Calculated properties

## Sr2PdGa (R3m)
optB86b-vdW results
theoretical density: 4.43 g/cm^3
energy relative to competing phases: 37 meV atom⁻¹
DOS at E_F: 0.88 per eV per atom

## Sr3Au4Ga4 (Immm)
r²SCAN results
B_0: 63 GPa

## Pd12AgBi3 (P4/mmm), (112) face
r²SCAN results
WF: 4.53 eV

## hexagonal perovskite barium nickel trioxide
G0W0 with the Bethe-Salpeter equation (from r2SCAN) results
G0W0-BSE energy of the first direct exciton: 1.75 eV
calculated electron–hole binding energy counted in the optical gap E_opt: 1.24 eV